monoclinic Y3Sc4N7 (space group No. 8), -1% equibiaxial strain in (001) by DFT (r2SCAN) => calculated band-gap energy 0.4 eV
In6TeSSe4, sheet by PBE+rVV10L => calculated band-gap energy 1.5 eV
tetragonal Pb2SnZr3O9 (space group No. 123) by DFT-PBE => calculated band-gap energy 2.2 eV
tetragonal Y2Zr2O5Se2 (space group No. 139), at 4 GPa by hybrid DFT (HSE06) => calculated band-gap energy 2.5 eV
TlSe-type In0.5Ga0.5Se, -1.5% equibiaxial strain in (100) by DFT (r2SCAN) => calculated band-gap energy 0.0 eV
monoclinic Ga5AlP6 (space group No. 8), shear strain of +2.25% between the [001] and [010] directions by HSE06@PBE => calculated band-gap energy 2.2 eV
monoclinic Hf2Zr3TiN6 (space group No. 8) by DFT-PBE => calculated band-gap energy 0.0 eV
trigonal ordered MoS0.5Se1.5 (space group No. 156) by HSE06@PBE => calculated band-gap energy 1.1 eV
trigonal InVS2Se2 (space group No. 156) by hybrid DFT (HSE06) => calculated band-gap energy 0.0 eV
ScBN2 (space group Pmn21), on the lattice of InBN2 by DFT (LDA) => calculated band-gap energy 1.0 eV
ordered Hf0.5Zr0.5S2, isolated sheet by HSE06@PBE => calculated band-gap energy 2.0 eV
BiSbTe2Se, isolated sheet by r2SCAN+D3(BJ)-ATM => calculated band-gap energy 1.1 eV
ScGaAl2N4 (space group P4mm), -1% uniaxial strain along [100] by hybrid DFT (HSE06) => calculated band-gap energy 1.9 eV
Hf3Si3N8 (space group C2) by HSE03 => calculated band-gap energy 2.7 eV
trigonal In2GaAlN4 (space group No. 156), +0.5% equibiaxial strain in (0001) by GW (G₀W₀@PBEsol) => calculated band-gap energy 1.1 eV
orthorhombic InTaO4 (space group No. 65), keeping the InVO4 lattice by DFT-PBE => calculated band-gap energy 2.6 eV
AlB3Sb4 (space group Pmm2), at 1 GPa by HSE06+D3(BJ) => calculated band-gap energy 0.0 eV
Hf4ZrSnS12, isolated sheet by HSEsol => calculated band-gap energy 1.5 eV
NiAs-type MoN (space group No. 194), shear strain of +1.5% between the [0001] and [11-20] directions by DFT-PBEsol => calculated band-gap energy 0.0 eV [measured: unstrained MoN (hexagonal, ordered, P63mc): band gap = 0 eV (a metal, no gap)]
tetragonal IrCuAl2 (space group No. 123), -3% equibiaxial strain in (100) by DFT-PBE => calculated band-gap energy 0.0 eV
hexagonal BN, +1.5% equibiaxial strain in (0001) by GW (G₀W₀@PBE) => calculated band-gap energy 4.9 eV [measured: unstrained BN (hexagonal (α-BN), P63/mmc): band gap = 6.0 eV (approximate)]
BaSn2 (space group P-3m1) by DFT-PBEsol => calculated band-gap energy 0.0 eV
tetragonal HfTiSiGeO8 (space group No. 119), keeping the HfZrSiGeO8 lattice by DFT (LDA) => calculated band-gap energy 2.6 eV
tetragonal HfZr2GeO8 (space group No. 82), +0.5% equibiaxial strain in (001) by HSE06@PBE => calculated band-gap energy 6.2 eV